Compound & Space group & System & Method & Cell volume per atom [A^3/atom] \\
\hline
W2V4RuTiO20 & Pm, no. 6 & +2.4% [001] uniaxial strain & DFT-PBE & 16.1 \\